DFT results

According to PBEsol (partly with r2SCAN force constants) + T-matrix and Boltzmann transport, the point defect Cr_Si in 3C-SiC in F4̄3m, no. 216 (neutral, 2 unpaired electrons, 1e20 defects/cm³) (remark: the same calculation in r2SCAN missed its lab check; leaves out scattering by the defect's spin or reorientation; from a small supercell, whose images affect the defect strongly) has a mean phonon-defect scattering rate at 2 THz (force-constant perturbation only) of 0.076 ns⁻¹, a mean phonon-defect scattering rate at 3 THz (force-constant perturbation only) of 0.41 ns⁻¹, a mean phonon-defect scattering rate at 4 THz (force-constant perturbation only) of 1.4 ns⁻¹, a mean phonon-defect scattering rate at 6 THz (force-constant perturbation only) of 9.5 ns⁻¹, a mean phonon-defect scattering rate at 8 THz (force-constant perturbation only) of 70 ns⁻¹ and a mean phonon-defect scattering rate at 12 THz (force-constant perturbation only) of 39 ns⁻¹.